Calculated properties

Fe1 O8 Rb1 Ru2 [C2/m] by r2SCAN+U => principal EFG component Vzz at the Rb site -6.04 ×10²¹ V/m², electric field gradient asymmetry η at the rubidium nucleus 0.11, unsigned quadrupole coupling constant (QCC) of Rb 19.5 MHz, maximum rubidium nuclear quadrupole resonance (NQR) frequency 9.78 MHz, principal EFG component Vzz at the Fe site -2.53 ×10²¹ V/m², electric field gradient asymmetry η at the iron nucleus 1
Al1 Au1 Cu2 Se4 [I-42m] by r²SCAN => modulus of rigidity (G) 10.4 GPa, elastic modulus (E) 29.8 GPa, Poisson's ratio (μ) 0.43, density ρ 6.24 g/cc, K 71.5 GPa, universal anisotropic index 8.6